According to transition-state theory on rev-vdW-DF2//r2SCAN+rVV10, the reaction O-H* + SiH3(nBu) → O-SiH2(nBu)* + H2 (SiH3(nBu) = butylsilane) on amorphous SiO2 film surface with an areal OH density of 4.1/nm² (1.45 nm² slab cell, gas phase at 10 Pa) (remark: not checked against measurements; one patch of a glass that a learned potential made; the slab has a lower form) has a decadic logarithm of the rate constant for release of the gaseous product from the surface in s⁻¹ at 250 °C of 12.4. According to transition-state theory on HSE06-D3(BJ)//r2SCAN+rVV10, the reaction O-H* + SiH3(nBu) → O-SiH2(nBu)* + H2 (SiH3(nBu) = butylsilane) on amorphous Al2O3 film surface with an areal OH density of 7.2/nm² (1.11 nm² slab cell, gas phase at 10 Pa) (remark: not checked against measurements; one patch of a glass that a learned potential made; the slab has a lower form) has a decadic logarithm of the rate constant for release of the gaseous product from the surface in s⁻¹ at 250 °C of 12.9.